When intermetallic SrAgIn (Imm2, No. 44) is calculated with r2SCAN, the width of the hyperbolic region is 0.00 eV and the average imaginary part of the interband relative permittivity (800–2500 nm) is 27.

When intermetallic Ru2FeAl (P4/mmm, No. 123) is calculated with r2SCAN, the g(EF) is 0.66 per eV per atom.

When Cs2UI4Br2 (P-1, No. 2) is calculated with r2SCAN+U, the size of the spin moment per uranium atom with spin-orbit interaction included is 1.84 Bohr magnetons and the net spin moment μS from a spin-orbit calculation is 1.90 μB per formula unit.

When C15H18O4S (P-1, No. 2) is calculated with r2SCAN+rVV10, the average volume per atom is 9 Å^3/atom.

When the sodium scandium vanadium chloride NaScVCl6 (P-31c, No. 163) is calculated with HSE06, the computed smallest valence-to-conduction band separation at the same k-point is 3.40 eV.

We ran r2SCAN on the sodium indium ruthenium oxide Na3In3RuO8 (R-3m, No. 166) and found that its energy above the convex hull is 34 meV/atom, its cohesion energy is 4.34 eV per atom and its crystal density is 5.51 g/cc.

When the cesium barium mercury bromide CsBaHgBr5 (C2/c, No. 15) is calculated with r2SCAN+rVV10, the nearest-neighbour bond length d(Hg–Br) is 2.63 Å, the nearest-neighbour bond length d(Ba–Br) is 3.06 Å and the nearest-neighbour bond length d(Cs–Br) is 3.45 Å.

We ran r2SCAN+rVV10 shifted to the HSE06 gap on the cesium promethium protactinium sulfide Cs3Pm3PaS8 (R-3m, No. 166) (remark: 4f levels left out) and found that its computed onset energy in excess of the band gap Eg is 0.34 eV, its optical absorption edge at 10 μm⁻¹ (direct transitions only) is 4.49 eV, its α at 589 nm (direct transitions only) is 3.5 per μm and its theoretical maximum power conversion efficiency of a 0.5 μm thick solar cell from direct absorption is 15.9 %.

We ran r2SCAN+rVV10 on RbLiAcCl5 (C2/c) and found that its computed smallest valence-to-conduction band separation at the same k-point is 5.78 eV and its computed Eg (with SOC) is 5.75 eV.

When intermetallic YPt2Ga3 (P6/mmm, No. 191) is calculated with r2SCAN, the width of the hyperbolic region is 0.00 eV and the average imaginary part of the interband relative permittivity (800–2500 nm) is 29.

When RbPuGe2Cl8 (P-1, No. 2) is calculated with r2SCAN+rVV10 shifted to the HSE06 gap, the long-wavelength limit of the optical refractive index n∞ is 1.77, the ion-clamped dielectric constant is 3.12, the RI at 589 nm is 1.80, the long-wavelength Δn is 0.091, the refractive-index anisotropy at 589 nm is 0.103 and the Abbe number Vd is 34.

When VSbS4 (C2/m) is calculated with r2SCAN+rVV10, the EFG tensor eigenvalue Vzz for V is -7.29 ×10²¹ V/m², the ηQ(V) is 0.36, the size of the V NMR quadrupolar coupling CQ is 9.17 MHz, the highest zero-field quadrupole resonance frequency of the V nuclei is 1.94 MHz, the EFG tensor eigenvalue Vzz for Sb is -3.37 ×10²¹ V/m² and the ηQ(Sb) is 0.61.